Computed values

1. BaMg$_{2}$P$_{2}$(10$\bar{1}$1)/cubic GeTe(100): r²SCAN+rVV10 work of separation W$_{sep}$ 0.74 J/m², shortest distance across the interface 2.55 Å, interface dipole -1.51 eV
2. Ce(111) deposited on C(111) (diamond structure): r²SCAN+rVV10 (remark: this method failed its lab check) work of separation W$_{sep}$ 2.38 J/m², effective work of adhesion min(W$_{sep}$, 2γ_metal) 2.38 J/m², contact angle 49 deg; vs experiment: Ce on C (graphite): work of adhesion 1.53 J/m² (1363 K, liquid metal, contact angle)
3. Te substituting for Ge or Si at the C49-TiSi$_{2}$(010)/Si$_{0.5}$Ge$_{0.5}$(001) interface, areal density 0.81 × 10¹⁴ cm⁻²: r²SCAN (remark: an idealized interface; this method failed its lab check) E(solute at interface) − E(solute in bulk Si$_{0.5}$Ge$_{0.5}$) -2.50 eV, ΔE$_{seg}$ from C49-TiSi$_{2}$ -2.58 eV, Schottky barrier height change for electrons relative to the clean interface 0.02 eV
4. YC$_{2}$/SiGe(110) metal-semiconductor junction: r²SCAN interface energy 0.01 J/m²
5. ErGa$_{3}$/4H-SiC(000$\bar{1}$) metal-semiconductor junction: r²SCAN interface energy 1.44 J/m²
6. film of LaRu$_{2}$(110) on BaNb$_{2}$O$_{6}$(010): r²SCAN+rVV10 with HSE06 band edges (remark: this method failed a lab check: a barrier's change between two metals on one substrate) n-type SBH 0.46 eV, p-type SBH 3.88 eV
7. Mg$_{0.125}$Cd$_{0.875}$Se/InAs heterojunction grown on InAs(110): HSE06 with spin–orbit coupling (remark: this method failed a lab check: barrier for electrons) conduction band offset ΔE$_{c}$ (positive if lower in Mg0.125Cd0.875Se) -0.428 eV
8. hexagonal Si$_{3}$N$_{4}$(10$\bar{1}$0)/Ca$_{3}$WO$_{6}$(10$\bar{1}$): r²SCAN+rVV10 with HSE06 band edges valence band offset ΔE$_{v}$ (positive if lower in Ca$_{3}$WO$_{6}$) 1.91 eV, conduction band offset ΔE$_{c}$ (positive if lower in Ca$_{3}$WO$_{6}$) 3.08 eV
9. PdGa5 on 6H-SiC(000-1): r²SCAN interface energy 1.39 J/m²
10. Na$_{3}$P(10$\bar{1}$0)/CdF$_{2}$(111): r²SCAN+rVV10 with HSE06 band edges valence band offset ΔE$_{v}$ (positive if lower in CdF$_{2}$) 5.23 eV, conduction band offset ΔE$_{c}$ (positive if lower in CdF$_{2}$) 1.17 eV
11. W$_{2}$C(101)/MnTe(0001): r²SCAN+rVV10 shortest distance across the interface 2.07 Å, interface dipole -0.85 eV
12. Ta$_{2}$Te$_{3}$(20$\bar{1}$)/YN(100): r²SCAN+rVV10 shortest distance across the interface 3.16 Å, interface dipole 1.19 eV
13. B segregated at the SiO$_{2}$/Si(001) interface on the Si site, graded interface model, areal density 1.69 × 10¹⁴ cm⁻²: r²SCAN (remark: a nearly equal site gives another shift; energies inside the insulator are largely the cost of charging the slab; an idealized interface; this method failed its lab check) energy change on moving the impurity from the main interface site to the O site in the bulk of SiO$_{2}$ 2.82 eV, energy change on moving the impurity from the main interface site to the Si site in the bulk of SiO$_{2}$ 3.18 eV
14. ScAl$_{3}$/O-terminated diamond(111) metal-semiconductor junction: r²SCAN interface energy -6.75 J/m²
15. YSi/InGaAs$_{2}$(001) metal-semiconductor junction: r²SCAN with HSE06 band edges (remark: this method failed a lab check: a barrier's change between two contacts on one III–V crystal; this method failed a lab check: a barrier's change between two nitrides or other such compounds on Si or Ge) n-type SBH -0.32 eV, p-type SBH 0.84 eV
16. crystalline MoC electrode on amorphous Al$_{2}$O$_{3}$: r²SCAN (remark: a learned potential made the glass) separated-electrode WF 4.220 eV, unrelaxed work of separation 0.833 J/m²
17. Er(0001)/cubic GeTe(100): r²SCAN+rVV10 (remark: this method failed a lab check: work of separation) work of separation W$_{sep}$ 2.34 J/m²
18. P63/mmc Ta2GaC(0001) on P4/nmm PrOBr(001): r²SCAN+rVV10 (remark: this method failed a lab check: work of separation) work of separation W$_{sep}$ 0.59 J/m²
19. Si0.65625Ge0.34375/Si0.96875Ge0.03125 on Si(001): HSE06 with spin–orbit coupling conduction band offset ΔE$_{c}$ (positive if lower in Si$_{0.65625}$Ge$_{0.34375}$) -0.103 eV, valence band offset ΔE$_{v}$ (positive if lower in Si$_{0.96875}$Ge$_{0.03125}$) 0.325 eV, calculated E$_{g}$(Si$_{0.65625}$Ge$_{0.34375}$) 0.875 eV, calculated E$_{g}$(Si$_{0.96875}$Ge$_{0.03125}$) 1.097 eV
20. Ge/Mg$_{0.1875}$Zn$_{0.8125}$Se heterojunction grown on Ge(110): HSE06 with spin–orbit coupling valence band offset ΔE$_{v}$ (positive if lower in Mg0.1875Zn0.8125Se) 1.687 eV, calculated E$_{g}$(Ge) 0.716 eV, calculated E$_{g}$(Mg0.1875Zn0.8125Se) 2.498 eV
21. Ru(0001) deposited on AlF$_{3}$(10$\bar{1}$0) (rhombohedral trifluoride type): r²SCAN+rVV10 interface spacing 2.98 Å
22. Ge/Zn$_{0.5625}$Hg$_{0.4375}$S heterojunction grown on GaAs(110): HSE06 with spin–orbit coupling valence band offset ΔE$_{v}$ (positive if lower in Zn0.5625Hg0.4375S) 1.521 eV, calculated E$_{g}$(Ge) 0.711 eV, calculated E$_{g}$(Zn0.5625Hg0.4375S) 1.693 eV
23. Cr$_{3}$C(001)/BaO$_{2}$(110): r²SCAN+rVV10 (remark: this method failed a lab check: work of separation) work of separation W$_{sep}$ 5.47 J/m²
24. HfO$_{2}$(010) (Pbca)/monoclinic HfZrO$_{4}$(001) [ferroelectric hafnia (100)]: r²SCAN+rVV10 work of separation W$_{sep}$ 3.72 J/m², shortest distance across the interface 2.04 Å, interface dipole -0.33 eV